Simulation summary

crystal  space group  system  theory  remark  result
the Σ33 (714)[11-2] symmetric tilt grain boundary in bcc Mo  -  -  PBEsol  the same calculation in r2SCAN missed its lab check  grain boundary energy 2.192 J/m²
isolated Nb⁰–In⁰ atom pair  -  lowest electronic state found, relative to the separate atoms  scalar-relativistic LDA  not checked against measurements  interaction energy (0.35 Å apart) 8025.6 eV; interaction energy (0.4 Å apart) 5513.5 eV; interaction energy (0.45 Å apart) 3918.7 eV; interaction energy (0.5 Å apart) 2887.6 eV; interaction energy (0.6 Å apart) 1662.4 eV; interaction energy (0.7 Å apart) 979.6 eV
Si(001)-(2×1), bare except at the reaction site  -  reaction Si2H5* → SiH2* + SiH3* (decomposition of an adsorbed fragment; the group's SiH3 moves to a surface Si atom that is three or more bonds from its site, and its Si atom bonds to a surface Si atom that is bonded to its site) at neighbouring atoms of two dimers in one row (Si-Si2H5 and Si-H), 2.36 nm² cell  transition-state theory on RPBE//r2SCAN+rVV10  r2SCAN+rVV10 missed its lab check on barriers; a bare dimer is flat rather than buckled in some state; a spin crossing wasn't calculated; an unconfirmed saddle  log10 of the rate constant of crossing the barrier in s⁻¹ (400 °C) 4.6; log10 of the rate constant of crossing the barrier in s⁻¹ (600 °C) 6.5; log10 of the rate constant of crossing the barrier in s⁻¹ (800 °C) 7.7; log10 of the rate constant of crossing the barrier in s⁻¹ (1000 °C) 8.5
monoclinic HfO2(010) between W(110) electrodes with 5.6 more O per nm²  -  interstitial N (1.7 Å into the monoclinic HfO2(010) from the electrode's outer plane; nearest its centre are N at 0.0 Å, W at 2.0 Å and Hf at 2.1 Å) in a stack  PBEsol on r2SCAN geometries  atoms' shifts narrowly missed their lab check; one small model of the interface; atoms move off their sites  initial-state W 4f binding-energy shift caused by the defect (one atom 2.0 Å from the defect's centre) 0.32 eV; initial-state Hf 4f binding-energy shift caused by the defect (one atom 2.1 Å from the defect's centre) -0.12 eV; initial-state W 4f binding-energy shift caused by the defect (one atom 2.1 Å from the defect's centre) -0.02 eV; initial-state Hf 4f binding-energy shift caused by the defect (one atom 2.3 Å from the defect's centre) -0.34 eV; initial-state O 1s binding-energy shift caused by the defect (one atom 2.6 Å from the defect's centre, the lower in value of 2 sorts there) -0.21 eV; initial-state O 1s binding-energy shift caused by the defect (one atom 2.6 Å from the defect's centre, the higher in value of 2 sorts there) -0.05 eV
titanium at the Σ5 (001) twist grain boundary in face-centered cubic copper  -  one solute atom per 0.64 nm²  PBEsol  only its sign in r2SCAN was checked against measurements  Rice-Wang change in the work of separation per solute atom (negative if embrittling) (solute at its most stable site on either fracture surface) 0.18 eV
Ba5Al5Pb  P-6m2  r2SCAN structure  r2SCAN + Boltzmann transport with a constant mean free path  this method missed its lab check  apparent carrier density from the size of the mean Hall coefficient at 295 K 0.849 ×10²² cm⁻³; Hall mobility at 295 K per nm of mean free path 1.58 cm²/(V s)
tetragonal rutile tin(IV) oxide  -  Mo(Sn), charge +2, no free-carrier scattering, 1e20 defects/cm³, averaged over directions  PBEsol (partly with r2SCAN force constants) + T-matrix and Boltzmann transport  the same calculation in r2SCAN missed its lab check on dopants that give free carriers; the change in the bonds probably reaches beyond the atoms calculated  lattice thermal conductivity at 300 K (with only the defect's mass change) 37.7 W/(m K)
adsorbate-free W(100)  -  one impact of a neutral 25 eV He atom, incident along the normal, on a line that passes 1.65 Å from W at the top and 1.80 Å from W at the top, slab at 0 K, depths below the host's highest atom, negative above it  r2SCAN molecular dynamics  one trajectory, not a mean  kinetic energy of the slab (at 12.5 fs) 0.48 eV; kinetic energy of the slab (at 13.8 fs) 1.19 eV; kinetic energy of the slab (at 21.7 fs) 2.51 eV; kinetic energy of the slab (at 28.2 fs) 2.34 eV; kinetic energy of the slab (at 32.4 fs) 2.14 eV; kinetic energy of the slab (at 38.4 fs) 1.76 eV
reaction Al(CH3)2(Cp)* → Al(CH3)(Cp)* + CH3* on Al-terminated Al3Ti(110)  -  -  harmonic transition-state theory on optB88-vdW//rev-vdW-DF2  the same calculation in rev-vdW-DF2 missed its lab check on barriers; no saddle was found on the path; a reactant or product has no intact minimum  log10 of the backward rate constant in s⁻¹ (300 °C, per site at unit coverages) 10.8
zinc-blende cadmium(II) sulfide  -  Ge(S)  r2SCAN with HSE06 band edges  a charge may not be stable  transition level above valence band (+2/+1) 0.87 eV; transition level below conduction band (+2/+1) 1.24 eV; transition level above valence band (+1/0) 0.97 eV; transition level below conduction band (+1/0) 1.14 eV
F-for-O substitution in amorphous In-Zn oxide with 5 In to every 1 Zn  -  mean over sites, Fermi level at the conduction band minimum, against ½F2 and ½O2  HISS  a learned potential made the glass; not checked against measurements; some sites trap no further electrons; some of its traps are shallow in r2SCAN, and may ionise in a larger cell  formation energy (charge -1) 0.57 eV
bixbyite indium sesquioxide  -  Fe(In), charge +2, spin 3/2, on the In site with 6 O at a mean 2.18 Å, about S6 symmetry, nucleus: In with 6 O at 2.13 to 2.23 Å, 6.35 Å from the atom with the most spin, mean of 6 alike  DD-PBE0 on HSE06 geometries  -  quadrupole coupling eQVzz/h of ¹¹⁵In -105 MHz; net spin on the atom (in its Voronoi cell) 0.000 electrons